Calculated properties

Calculations on an O atom (bonded to 3 Ga and 1 Zn; to 2 Ga and 1 Zn without the defect; 2.57 Å from the defect) at an O vacancy with one H 2.4 Å away (charge -1; as H on metal; the missing O was bonded to 2 Ga and 1 Zn; the metals nearest to the vacant site are Ga at 1.5 Å, Zn at 1.7 Å, Ga at 2.1 Å, Ga at 2.6 Å and Ga at 2.9 Å) in amorphous Ga-Zn oxide (Ga:Zn = 5:1) with DFT (r2SCAN) (remark: not checked against measurements; a learned potential made the glass; metals trap two of the electrons; without the cell's charged background, about 0.2 eV higher per unit of positive charge; with the core hole its sign may differ) yield an initial-state O 1s core-level shift (CLS) from the mean O binding energy in the defect-free film of 0.35 eV and an O 1s binding energy shift in the initial-state approximation, relative to the same atom without the defect of 0.35 eV. Calculations on an O atom (bonded to 2 In and 1 Zn; 3.94 Å from the defect) at an O vacancy (charge +2; the missing O was bonded to 2 In and 1 Ga; nearest metals In at 2.0 Å, In at 2.3 Å, Ga at 2.5 Å, In at 3.1 Å and In at 3.4 Å) in In-Ga-Zn oxide (amorphous, 2:1:1 metal atomic ratio) with DFT (r2SCAN) (remark: not checked against measurements; a learned potential made the glass; includes a lasting rearrangement of the glass; without the cell's charged background, about 0.2 eV higher per unit of positive charge; with the core hole its sign may differ) yield an initial-state O 1s core-level shift (CLS) from the mean O binding energy in the defect-free film of -0.22 eV and an O 1s binding energy shift in the initial-state approximation, relative to the same atom without the defect of -0.03 eV. Calculations on an O atom (neighbours Ga at 1.82 Å (which has 4 O), Zn at 1.91 Å (3 O), Zn at 2.04 Å (5 O); 3.03 Å from the defect) at an O vacancy holding one H (charge -1; as H on metal; the missing O was bonded to 3 In and 1 Zn; nearest metals Zn at 2.1 Å, In at 2.3 Å, In at 2.5 Å, In at 2.5 Å and In at 2.8 Å) in amorphous InGaZnO4 of low density (5.53 g/cm³) with DFT (r2SCAN) (remark: not checked against measurements; a learned potential made the glass; it may ionize in a larger cell; metals trap two of the electrons, and in HSE06 such forms are almost never as stable as charge +1; without the cell's charged background, about 0.2 eV higher per unit of positive charge; with the core hole its sign may differ) yield an initial-state O 1s core-level shift (CLS) from the mean O binding energy in the defect-free film of -0.56 eV and an O 1s binding energy shift in the initial-state approximation, relative to the same atom without the defect of -0.57 eV. With DFT (r2SCAN), we obtain for an O atom (bonded to 1 In and 2 Ga; 2.93 Å from the defect) at interstitial H (charge -1; as H on metal; nearest metals In at 1.7 Å, Ga at 2.3 Å, Ga at 2.7 Å, Ga at 2.9 Å and Ga at 3.0 Å) in amorphous ternary oxide containing indium and gallium in a mole ratio of 1 to 5 (remark: not checked against measurements; a learned potential made the glass; usually not the lowest form at this charge; includes a lasting rearrangement of the glass; without the cell's charged background, about 0.2 eV higher per unit of positive charge; with the core hole its sign may differ) an initial-state O 1s core-level shift (CLS) from the mean O binding energy in the defect-free film of 0.15 eV and an O 1s binding energy shift in the initial-state approximation, relative to the same atom without the defect of 0.29 eV.